| Crystal | Symmetry | Case | Method | Remark | Result |
|---|---|---|---|---|---|
| In3Al2Sb2As3 | R3m, rhombohedral | - | r2SCAN+SOC | doubtful: it includes the strain energy of another functional's geometry | ΔEf -0.34 eV per atom |
| RbKCaPbO4 | P2/m, monoclinic | - | SevenNet-l3i5 (machine-learned potential) | - | V/N 17.1 Å³/atom |
| WC-type niobium(III) nitride | - | - | DFT-r2SCAN | without LO-TO splitting | top zone-centre optical mode 535 cm-1 |
| Ta4V3 | P6/mmm, hexagonal | - | DFT-r2SCAN | - | unit cell dimension a 4.970 Å; cell length c 5.291 Å; volumetric mass density 12.86 g/cc; average nearest-neighbor distance 2.619 Å; V–neighbour distance averaged over the 4 closest atoms 2.485 Å |
| tricobalt nitride | P6_322, hexagonal | -2.25% biaxial strain in the (11-20) plane, other dimensions held | DFT-PBEsol | - | magnetization M 0.54 μB/atom |
| alpha-beryllium monoxide | - | +1% uniaxial strain along [11-20] | DFT-PBEsol | - | E_strain 0.706 meV per atom; axial stress under uniaxial loading (tensile positive) 3.801 GPa |
| TaMo2SiC4 | P3m1, trigonal | - | DFT-HSE06 | - | ΔEf 0.11 eV per atom |
| Ga2Se2Te | I4_1md, tetragonal | -1.5% biaxial strain in the (110) plane | EV93 | - | calculated band-gap energy 2.09 eV |
| TiVGe2Si2 | F222, orthorhombic | - | DFT-r2SCAN | - | ΔEf -0.34 eV per atom |
| Al5N2P3 | R3m, rhombohedral | -1.6% uniaxial strain along [11-20] | PET-OMAD-S (machine-learned potential) | - | E_strain 1.427 meV per atom; axial stress under uniaxial loading (tensile positive) -1.791 GPa |
| Pd4CuGaP | P4/mmm, tetragonal | - | PET-OMat-S (machine-learned potential) | - | V/N 14.7 Å³/atom |
| TaW3 | P4/mmm | - | MACE-MPA-0 (machine-learned potential) | - | V/N 16.5 Å³/atom |
| Nb2H | C222, orthorhombic | - | vdW-DF-cx | - | V/N 12.8 Å³/atom |
| Ag2AlGaO4 | P-3m1 | 1 + 1 superlattice | PET-OMAD-S+D3(BJ) (machine-learned potential) | - | average lattice thermal conductivity at 300 K 29.47 W m⁻¹ K⁻¹; lattice contribution to the thermal conductivity normal to the c axis at 300 K 31.87 W m⁻¹ K⁻¹; lattice thermal conductivity in the c direction at 300 K 24.66 W m⁻¹ K⁻¹; κl,avg (300 K, no isotope scattering) 29.90 W m⁻¹ K⁻¹ |
| NbMoPd | P4/nmm, tetragonal | - | PET-OMAD-S (machine-learned potential) | - | wavenumber of the lowest-lying optical phonon at the Brillouin zone centre (negative if imaginary) 90.36 cm-1 |
| GeSiC | Imm2, orthorhombic | +3% uniaxial strain along [100] | GFN1-xTB (tight binding) | - | V/N 15.6 Å³/atom |